Simulation summary

According to a learned potential, harmonic, on a structure that the potential relaxed and DFT didn't, ScPt2Sn (Fm-3m) has a lowest zone-center optical phonon frequency (MLIP, imaginary shown as negative) of 38 cm-1, a maximum phonon frequency at Γ from a machine-learned interatomic potential (no NAC) of 230 cm-1, a lowest vibrational wavenumber among modes that double the unit cell (machine-learned force field, negative when imaginary) of -22 cm-1, a most negative phonon frequency (MLIP, 0 if no imaginary modes) of -41 cm-1 and a maximum phonon frequency (machine-learning potential) of 252 cm-1. According to a learned potential, harmonic, on a structure that the potential relaxed and DFT didn't, Na2ZnSiS4 (Pc) has a lowest zone-center optical phonon frequency (MLIP, imaginary shown as negative) of 64 cm-1, a maximum phonon frequency at Γ from a machine-learned interatomic potential (no NAC) of 569 cm-1, a lowest vibrational wavenumber among modes that double the unit cell (machine-learned force field, negative when imaginary) of -29 cm-1, a most negative phonon frequency (MLIP, 0 if no imaginary modes) of -29 cm-1 and a maximum phonon frequency (machine-learning potential) of 584 cm-1. According to PET-OMAD, harmonic (on a structure that the potential relaxed and DFT didn't), CsInGeTe4 (No. 3) (element: In) has a lowest zone-center optical phonon frequency (MLIP, imaginary shown as negative) of 33 cm-1, a maximum phonon frequency at Γ from a machine-learned interatomic potential (no NAC) of 250 cm-1, a lowest vibrational wavenumber among modes that double the unit cell (machine-learned force field, negative when imaginary) of 12 cm-1, a most negative phonon frequency (MLIP, 0 if no imaginary modes) of 0 cm-1, a maximum phonon frequency (machine-learning potential) of 253 cm-1 and a mean phonon frequency ⟨ω⟩ (MLIP) of 98 cm-1. At the a learned potential, harmonic, on a structure that the potential relaxed and DFT didn't level, ScCuZn2 intermetallic (No. 225) shows a lowest zone-center optical phonon frequency (MLIP, imaginary shown as negative) of 133 cm-1, a maximum phonon frequency at Γ from a machine-learned interatomic potential (no NAC) of 277 cm-1, a lowest vibrational wavenumber among modes that double the unit cell (machine-learned force field, negative when imaginary) of -21 cm-1, a most negative phonon frequency (MLIP, 0 if no imaginary modes) of -21 cm-1 and a maximum phonon frequency (machine-learning potential) of 282 cm-1. According to a learned potential, harmonic, on a structure that the potential relaxed and DFT didn't, Bi3CdO5I (No. 4) has a lowest zone-center optical phonon frequency (MLIP, imaginary shown as negative) of 28 cm-1, a maximum phonon frequency at Γ from a machine-learned interatomic potential (no NAC) of 568 cm-1, a lowest vibrational wavenumber among modes that double the unit cell (machine-learned force field, negative when imaginary) of 12 cm-1, a most negative phonon frequency (MLIP, 0 if no imaginary modes) of 0 cm-1, a maximum phonon frequency (machine-learning potential) of 594 cm-1 and a mean phonon frequency ⟨ω⟩ (MLIP) of 234 cm-1. At the a learned potential, harmonic, on a structure that the potential relaxed and DFT didn't level, the barium zirconium oxide Ba3ZrO5 (No. 123) shows a lowest zone-center optical phonon frequency (MLIP, imaginary shown as negative) of 32 cm-1, a maximum phonon frequency at Γ from a machine-learned interatomic potential (no NAC) of 586 cm-1, a lowest vibrational wavenumber among modes that double the unit cell (machine-learned force field, negative when imaginary) of 8 cm-1, a most negative phonon frequency (MLIP, 0 if no imaginary modes) of 0 cm-1, a maximum phonon frequency (machine-learning potential) of 834 cm-1 and a mean phonon frequency ⟨ω⟩ (MLIP) of 238 cm-1. At the a learned potential, harmonic, on a structure that the potential relaxed and DFT didn't level, Zr5Os intermetallic (No. 12) shows a lowest zone-center optical phonon frequency (MLIP, imaginary shown as negative) of 77 cm-1, a maximum phonon frequency at Γ from a machine-learned interatomic potential (no NAC) of 213 cm-1, a lowest vibrational wavenumber among modes that double the unit cell (machine-learned force field, negative when imaginary) of 45 cm-1, a most negative phonon frequency (MLIP, 0 if no imaginary modes) of 0 cm-1, a maximum phonon frequency (machine-learning potential) of 219 cm-1 and a mean phonon frequency ⟨ω⟩ (MLIP) of 136 cm-1. According to a learned potential, harmonic, on a structure that the potential relaxed and DFT didn't, HfH (P4/nmm) (element: H) has a lowest zone-center optical phonon frequency (MLIP, imaginary shown as negative) of 119 cm-1, a maximum phonon frequency at Γ from a machine-learned interatomic potential (no NAC) of 1200 cm-1, a lowest vibrational wavenumber among modes that double the unit cell (machine-learned force field, negative when imaginary) of 65 cm-1, a most negative phonon frequency (MLIP, 0 if no imaginary modes) of 0 cm-1, a maximum phonon frequency (machine-learning potential) of 1219 cm-1 and a mean phonon frequency ⟨ω⟩ (MLIP) of 627 cm-1. At the a learned potential, harmonic, on a structure that the potential relaxed and DFT didn't level, YBO3 (C2/c) shows a lowest zone-center optical phonon frequency (MLIP, imaginary shown as negative) of 123 cm-1, a maximum phonon frequency at Γ from a machine-learned interatomic potential (no NAC) of 1225 cm-1, a lowest vibrational wavenumber among modes that double the unit cell (machine-learned force field, negative when imaginary) of 90 cm-1, a most negative phonon frequency (MLIP, 0 if no imaginary modes) of 0 cm-1, a maximum phonon frequency (machine-learning potential) of 1239 cm-1 and a mean phonon frequency ⟨ω⟩ (MLIP) of 527 cm-1. At the a learned potential, harmonic, on a structure that the potential relaxed and DFT didn't level, the lithium yttrium platinum arsenide LiYPt2As2 (No. 194) (at: M) shows a lowest zone-center optical phonon frequency (MLIP, imaginary shown as negative) of 31 cm-1, a maximum phonon frequency at Γ from a machine-learned interatomic potential (no NAC) of 354 cm-1, a lowest vibrational wavenumber among modes that double the unit cell (machine-learned force field, negative when imaginary) of 19 cm-1, a most negative phonon frequency (MLIP, 0 if no imaginary modes) of 0 cm-1, a maximum phonon frequency (machine-learning potential) of 357 cm-1 and a mean phonon frequency ⟨ω⟩ (MLIP) of 166 cm-1. According to a learned potential, harmonic, on a structure that the potential relaxed and DFT didn't, ZrTa2H3 (R-3m) (element: H) has a lowest zone-center optical phonon frequency (MLIP, imaginary shown as negative) of 108 cm-1, a maximum phonon frequency at Γ from a machine-learned interatomic potential (no NAC) of 1558 cm-1, a lowest vibrational wavenumber among modes that double the unit cell (machine-learned force field, negative when imaginary) of 70 cm-1, a most negative phonon frequency (MLIP, 0 if no imaginary modes) of 0 cm-1, a maximum phonon frequency (machine-learning potential) of 1558 cm-1 and a mean phonon frequency ⟨ω⟩ (MLIP) of 737 cm-1. At the a learned potential, harmonic, on a structure that the potential relaxed and DFT didn't level, tantalum monohydride (TaH) (No. 66) (element: H) shows a lowest zone-center optical phonon frequency (MLIP, imaginary shown as negative) of 118 cm-1, a maximum phonon frequency at Γ from a machine-learned interatomic potential (no NAC) of 1540 cm-1, a lowest vibrational wavenumber among modes that double the unit cell (machine-learned force field, negative when imaginary) of 75 cm-1, a most negative phonon frequency (MLIP, 0 if no imaginary modes) of 0 cm-1, a maximum phonon frequency (machine-learning potential) of 1541 cm-1 and a mean phonon frequency ⟨ω⟩ (MLIP) of 757 cm-1. According to a learned potential, harmonic, on a structure that the potential relaxed and DFT didn't, potassium iodate (KIO3) (No. 148) has a lowest zone-center optical phonon frequency (MLIP, imaginary shown as negative) of -45 cm-1, a maximum phonon frequency at Γ from a machine-learned interatomic potential (no NAC) of 825 cm-1, a lowest vibrational wavenumber among modes that double the unit cell (machine-learned force field, negative when imaginary) of -33 cm-1, a most negative phonon frequency (MLIP, 0 if no imaginary modes) of -45 cm-1 and a maximum phonon frequency (machine-learning potential) of 838 cm-1. At the a learned potential, harmonic, on a structure that the potential relaxed and DFT didn't level, GaAsH2Br2 (No. 20) shows a lowest zone-center optical phonon frequency (MLIP, imaginary shown as negative) of 30 cm-1, a maximum phonon frequency at Γ from a machine-learned interatomic potential (no NAC) of 2307 cm-1, a lowest vibrational wavenumber among modes that double the unit cell (machine-learned force field, negative when imaginary) of 13 cm-1, a most negative phonon frequency (MLIP, 0 if no imaginary modes) of 0 cm-1, a maximum phonon frequency (machine-learning potential) of 2308 cm-1 and a mean phonon frequency ⟨ω⟩ (MLIP) of 471 cm-1. According to a learned potential, harmonic, on a structure that the potential relaxed and DFT didn't, YNi2Pt3 (P6/mmm) (element: Y) has a lowest zone-center optical phonon frequency (MLIP, imaginary shown as negative) of -15 cm-1, a maximum phonon frequency at Γ from a machine-learned interatomic potential (no NAC) of 310 cm-1, a lowest vibrational wavenumber among modes that double the unit cell (machine-learned force field, negative when imaginary) of -31 cm-1, a most negative phonon frequency (MLIP, 0 if no imaginary modes) of -31 cm-1 and a maximum phonon frequency (machine-learning potential) of 325 cm-1. At the PET-MAD, harmonic, on a structure that the potential relaxed and DFT didn't level, the tantalum tungsten hydride TaWH4 (No. 123) (element: H) shows a lowest zone-center optical phonon frequency (MLIP, imaginary shown as negative) of 51 cm-1, a maximum phonon frequency at Γ from a machine-learned interatomic potential (no NAC) of 1377 cm-1, a lowest vibrational wavenumber among modes that double the unit cell (machine-learned force field, negative when imaginary) of -21 cm-1, a most negative phonon frequency (MLIP, 0 if no imaginary modes) of -21 cm-1 and a maximum phonon frequency (machine-learning potential) of 1426 cm-1. According to a learned potential, harmonic, on a structure that the potential relaxed and DFT didn't, K3CuSi4 (Ama2) has a lowest zone-center optical phonon frequency (MLIP, imaginary shown as negative) of 33 cm-1, a maximum phonon frequency at Γ from a machine-learned interatomic potential (no NAC) of 480 cm-1, a lowest vibrational wavenumber among modes that double the unit cell (machine-learned force field, negative when imaginary) of 14 cm-1, a most negative phonon frequency (MLIP, 0 if no imaginary modes) of 0 cm-1, a maximum phonon frequency (machine-learning potential) of 480 cm-1 and a mean phonon frequency ⟨ω⟩ (MLIP) of 177 cm-1. At the PET-MAD, harmonic (on a structure that the potential relaxed and DFT didn't) level, PtCuBe4 intermetallic (No. 160) shows a lowest zone-center optical phonon frequency (MLIP, imaginary shown as negative) of 149 cm-1, a maximum phonon frequency at Γ from a machine-learned interatomic potential (no NAC) of 782 cm-1, a lowest vibrational wavenumber among modes that double the unit cell (machine-learned force field, negative when imaginary) of 76 cm-1, a most negative phonon frequency (MLIP, 0 if no imaginary modes) of 0 cm-1, a maximum phonon frequency (machine-learning potential) of 782 cm-1 and a mean phonon frequency ⟨ω⟩ (MLIP) of 340 cm-1. At the PET-OMAD, harmonic (on a structure that the potential relaxed and DFT didn't) level, the yttrium copper selenide YCuSe2 (No. 156) (element: Cu) shows a lowest zone-center optical phonon frequency (MLIP, imaginary shown as negative) of 86 cm-1, a maximum phonon frequency at Γ from a machine-learned interatomic potential (no NAC) of 221 cm-1, a lowest vibrational wavenumber among modes that double the unit cell (machine-learned force field, negative when imaginary) of 35 cm-1, a most negative phonon frequency (MLIP, 0 if no imaginary modes) of 0 cm-1, a maximum phonon frequency (machine-learning potential) of 244 cm-1 and a mean phonon frequency ⟨ω⟩ (MLIP) of 139 cm-1. At the a learned potential, harmonic, on a structure that the potential relaxed and DFT didn't level, the cesium telluride CsTe4 (No. 14) shows a lowest zone-center optical phonon frequency (MLIP, imaginary shown as negative) of 19 cm-1, a maximum phonon frequency at Γ from a machine-learned interatomic potential (no NAC) of 192 cm-1, a lowest vibrational wavenumber among modes that double the unit cell (machine-learned force field, negative when imaginary) of 8 cm-1, a most negative phonon frequency (MLIP, 0 if no imaginary modes) of 0 cm-1, a maximum phonon frequency (machine-learning potential) of 192 cm-1 and a mean phonon frequency ⟨ω⟩ (MLIP) of 80 cm-1. According to a learned potential, harmonic, on a structure that the potential relaxed and DFT didn't, the lanthanum technetium silicide LaTc4Si2 (No. 65) has a lowest zone-center optical phonon frequency (MLIP, imaginary shown as negative) of 124 cm-1, a maximum phonon frequency at Γ from a machine-learned interatomic potential (no NAC) of 348 cm-1, a lowest vibrational wavenumber among modes that double the unit cell (machine-learned force field, negative when imaginary) of 74 cm-1, a most negative phonon frequency (MLIP, 0 if no imaginary modes) of 0 cm-1, a maximum phonon frequency (machine-learning potential) of 375 cm-1 and a mean phonon frequency ⟨ω⟩ (MLIP) of 220 cm-1. According to a learned potential, harmonic, on a structure that the potential relaxed and DFT didn't, BaVO3F (No. 62) has a lowest zone-center optical phonon frequency (MLIP, imaginary shown as negative) of 37 cm-1, a maximum phonon frequency at Γ from a machine-learned interatomic potential (no NAC) of 940 cm-1, a lowest vibrational wavenumber among modes that double the unit cell (machine-learned force field, negative when imaginary) of 26 cm-1, a maximum phonon frequency (machine-learning potential) of 979 cm-1, a mean phonon frequency ⟨ω⟩ (MLIP) of 343 cm-1 and an ω_upper/ω_lower of the lowest phonon gap (MLIP, 1 if none) of 1.16. At the PET-MAD, harmonic (on a structure that the potential relaxed and DFT didn't) level, SrIn6Pb2 (P4/mmm) (element: Sr) shows a lowest zone-center optical phonon frequency (MLIP, imaginary shown as negative) of -20 cm-1, a maximum phonon frequency at Γ from a machine-learned interatomic potential (no NAC) of 167 cm-1, a lowest vibrational wavenumber among modes that double the unit cell (machine-learned force field, negative when imaginary) of -22 cm-1, a most negative phonon frequency (MLIP, 0 if no imaginary modes) of -22 cm-1 and a maximum phonon frequency (machine-learning potential) of 175 cm-1. According to PET-OMAD, harmonic, on a structure that the potential relaxed and DFT didn't, Ba4As2O (No. 107) (element: Ba) has a lowest zone-center optical phonon frequency (MLIP, imaginary shown as negative) of 30 cm-1, a maximum phonon frequency at Γ from a machine-learned interatomic potential (no NAC) of 253 cm-1, a lowest vibrational wavenumber among modes that double the unit cell (machine-learned force field, negative when imaginary) of -23 cm-1, a most negative phonon frequency (MLIP, 0 if no imaginary modes) of -23 cm-1 and a maximum phonon frequency (machine-learning potential) of 390 cm-1.